We ran r²SCAN on Hf4TaC5 (space group I4/m, No. 87) and found that its dNN(Ta–C) is 2.26 Å and its dNN(Hf–C) is 2.30 Å.
When KTh2V3O12 (space group C2/c, No. 15) is calculated with r²SCAN, the dNN(V–O) is 1.69 Å, the dNN(Th–O) is 2.36 Å and the dNN(K–O) is 2.79 Å.
When VPt4 (space group I4/m) is calculated with r²SCAN, the nearest-neighbour spacing d(Pt–Pt) is 2.72 Å and the dNN(V–Pt) is 2.74 Å.
We ran r²SCAN on TaFeOsAl (space group F-43m) and found that its dNN(Fe–Al) is 2.62 Å, its dNN(Ta–Fe) is 2.62 Å and its dNN(Ta–Os) is 2.62 Å.
When YbPS4 (space group I41/acd, No. 142) is calculated with r²SCAN, the dNN(P–S) is 2.03 Å and the dNN(Yb–S) is 2.80 Å.
When Cu3TaTeSe2S (space group Cm, No. 8) is calculated with r²SCAN, the dNN(Ta–S) is 2.31 Å, the dNN(Cu–S) is 2.33 Å, the dNN(Ta–Se) is 2.44 Å and the dNN(Cu–Te) is 2.60 Å.
When Ti2TaPd8 (space group C2/m, No. 12) is calculated with r²SCAN, the dNN(Ti–Pd) is 2.60 Å and the dNN(Ta–Pd) is 2.72 Å.
We ran r²SCAN on Ru2Zn3Sn2 (space group Pnma) and found that its nearest-neighbour spacing d(Zn–Zn) is 2.41 Å, its dNN(Ru–Sn) is 2.59 Å and its dNN(Ru–Zn) is 2.59 Å.
We ran r²SCAN on Zn7Ga2 (space group P-31m, No. 162) and found that its nearest-neighbour spacing d(Zn–Zn) is 2.64 Å and its dNN(Zn–Ga) is 2.72 Å.
When Tl3HBr4 (space group Pmn21, No. 31) is calculated with r²SCAN+rVV10, the dNN(H–Br) is 1.70 Å and the dNN(Tl–Br) is 2.96 Å.
When Cu2ZnO3 (space group Pmmn, No. 59) is calculated with r²SCAN, the dNN(Cu–O) is 1.92 Å and the dNN(Zn–O) is 2.03 Å.
When V3Ni2Ir3 (space group Immm, No. 71) is calculated with r²SCAN, the dNN(V–Ni) is 2.51 Å, the dNN(Ni–Ir) is 2.59 Å and the dNN(V–Ir) is 2.60 Å.
We ran r²SCAN on SrMgAg2Zn2 (space group P-3m1, No. 164) and found that its dNN(Ag–Zn) is 2.61 Å, its dNN(Mg–Ag) is 2.95 Å and its dNN(Sr–Zn) is 3.45 Å.
When TbSnGe (space group Cmcm) is calculated with r²SCAN, the nearest-neighbour spacing d(Ge–Ge) is 2.61 Å, the nearest-neighbour spacing d(Sn–Sn) is 2.94 Å and the dNN(Tb–Ge) is 3.03 Å.
We ran r²SCAN+U on NaTi3F10 (space group Fdd2, No. 43) and found that its dNN(Ti–F) is 1.84 Å and its dNN(Na–F) is 2.14 Å.
When K2Na3InO4 (space group Pnnm) is calculated with r²SCAN, the dNN(In–O) is 2.07 Å, the dNN(Na–O) is 2.22 Å and the dNN(K–O) is 2.78 Å.
We ran r²SCAN+rVV10 on C2H4CdIN5 (space group P21/c, No. 14) and found that its dNN(N–H) is 1.01 Å, its dNN(C–N) is 1.32 Å, its dNN(Cd–N) is 2.19 Å and its dNN(Cd–I) is 2.72 Å.
We ran r²SCAN+rVV10 on RbNCl (space group P21/c, No. 14) and found that its nearest-neighbour spacing d(N–N) is 1.09 Å and its dNN(Rb–Cl) is 3.23 Å.
We ran r²SCAN+rVV10 on FrRbTe (space group Pnma, No. 62) and found that its dNN(Rb–Te) is 3.59 Å and its dNN(Fr–Te) is 3.91 Å.
When Ni12Pt3Al (space group P4/mmm, No. 123) is calculated with r²SCAN, the dNN(Ni–Al) is 2.49 Å, the nearest-neighbour spacing d(Ni–Ni) is 2.49 Å and the dNN(Ni–Pt) is 2.55 Å.
We ran r²SCAN on Ba2LaBiO6 (space group I4/m, No. 87) and found that its dNN(Bi–O) is 2.11 Å, its dNN(La–O) is 2.34 Å and its dNN(Ba–O) is 2.81 Å.
We ran r²SCAN+rVV10 on TlHgUCl6 (space group P-31c, No. 163) and found that its dNN(U–Cl) is 2.54 Å, its dNN(Tl–Cl) is 3.24 Å and its dNN(Hg–Cl) is 3.31 Å.
We ran r²SCAN on CsTaMoO6 (space group Imma, No. 74) and found that its dNN(Mo–O) is 1.90 Å, its dNN(Ta–O) is 1.96 Å and its dNN(Cs–O) is 3.21 Å.
We ran r²SCAN on Nb2Ru3Sn2 (space group R3m, No. 160) and found that its dNN(Nb–Ru) is 2.66 Å and its dNN(Ru–Sn) is 2.66 Å.
We ran r²SCAN+U on K2Co2F7 (space group Ama2, No. 40) and found that its dNN(Co–F) is 1.84 Å and its dNN(K–F) is 2.56 Å.
When Ni2Pd4Cu (space group P1, No. 1) is calculated with r²SCAN, the dNN(Ni–Pd) is 2.55 Å, the nearest-neighbour spacing d(Ni–Ni) is 2.57 Å and the dNN(Pd–Cu) is 2.60 Å.
When CaLaY (space group P4/nmm) is calculated with r²SCAN, the nearest-neighbour spacing d(Y–Y) is 3.64 Å, the dNN(La–Y) is 3.67 Å and the nearest-neighbour spacing d(Ca–Ca) is 3.73 Å.
When Sr11Ca3 (space group Immm, No. 71) is calculated with r²SCAN, the nearest-neighbour spacing d(Sr–Sr) is 3.85 Å and the dNN(Sr–Ca) is 4.07 Å.
When CeRu4Sn6 (space group I-42m, No. 121) is calculated with r²SCAN, the dNN(Ru–Sn) is 2.59 Å and the dNN(Ce–Ru) is 3.26 Å.
We ran r²SCAN on NbVMo (space group Imma, No. 74) and found that its dNN(V–Mo) is 2.57 Å and its dNN(Nb–V) is 3.01 Å.
We ran r²SCAN+rVV10 on K4MnNp3Te8 (space group R-3m, No. 166) and found that its dNN(Mn–Te) is 3.01 Å, its dNN(Np–Te) is 3.12 Å and its dNN(K–Te) is 3.46 Å.
We ran r²SCAN on K2NaZnF6 (space group Fm-3m, No. 225) and found that its dNN(Zn–F) is 1.93 Å, its dNN(Na–F) is 2.20 Å and its dNN(K–F) is 2.92 Å.